* SrPbSO6 (space group P312), on the lattice of SrGeSO6: DFT-PBEsol (remark: without LO-TO splitting) highest zone-center phonon frequency 795 cm-1
* CaPbTe2 (space group R-3m): DFT (LDA) formation energy -1.0 eV/atom
* TaNbGa2 (space group Pm): r2SCAN+SOC volume 16 Å³/atom
* Sc$_2$CaSnO$_6$ (space group R3): LAK mean electron effective mass 0.58 m_e
* Rb4Li2BiSb (space group Amm2), -3% uniaxial strain along [001]: hybrid DFT (HSE06) lowest optical phonon at the zone centre (negative if imaginary) 40.28 cm⁻¹
* PbSnSSe (space group R$\bar{3}$m), (0001) biaxial strain, ε = -3%: DFT (r2SCAN) energy relative to the unstrained cell 12.64 meV/atom, mean in-plane stress, positive in tension -2.523 GPa
* Al4AsSbBi2 (space group P2/m): hybrid DFT (HSE06) calculated band gap 0.0 eV
* LaHTeSe (space group Pm): DFT (LDA) formation energy -1.1 eV/atom
* Y$_4$Sc (space group I4/m), cell parameters taken from La$_4$Sc: optPBE-vdW density of states within about 0.2 eV of the Fermi level 1.982 states/eV per atom
* K$_2$BaSrI$_6$ (space group R3): DFT-PBEsol elastic constant C13 10.95 GPa, elastic constant C33 14.23 GPa, elastic constant C44 4.65 GPa, Poisson's ratio (Hill average) 0.379, longitudinal speed of sound in a polycrystal 2.223 km/s, transverse speed of sound in a polycrystal 0.982 km/s
* W$_2$MoS$_4$Se$_2$ (space group P$\bar{6}$m2): PBEsol+DMFT largest lasting moment of a d shell in the paramagnet 0.000 μB, largest instantaneous moment of a d shell 1.758 μB
* NaLiNb$_2$O$_4$ (space group P$\bar{3}$m1), SL with (m, n) = (1, 1): DFT-PBEsol volume 10 Å³/atom
* AgTaCl$_6$ (space group R$\bar{3}$), 1 GPa: hybrid DFT (HSE06) change in volume -6.561 %
* Zr$_5$TiSn$_2$ (space group I4/mmm): OFR2 density of states within about 0.4 eV of the Fermi level 1.240 states/eV per atom, energy of mixing from Ti3Sn and Zr3Sn in the Pm-3m structure 18.72 meV/atom
* LaLu$_2$F$_3$At$_6$ (space group Cm): PET-MAD-S 1.6+D3(BJ) (machine-learned potential) formation energy -2.4 eV/atom
* Fe$_2$Co (space group P$\bar{3}$m1): EAM (force field) volume 11 Å³/atom